First-principles data

Crystal	Method	Remark	log10(k$_f$/s⁻¹) at 200 °C, per site at unit coverages	log10(k$_f$/s⁻¹) at 300 °C, per site at unit coverages	log10(k$_f$/s⁻¹) at 400 °C, per site at unit coverages	log₁₀(k_−1/s⁻¹), reverse step, per site with θ = 1 for each reacting adsorbate, T = 300 °C
reaction CH$_3$C(CH)(O)O* + O* → CH$_3$C(C)(O)O* + OH* on the Ir(100) surface	harmonic transition-state theory on rev-vdW-DF2	this method missed its lab check on barriers	6.3	7.5	8.3	7.9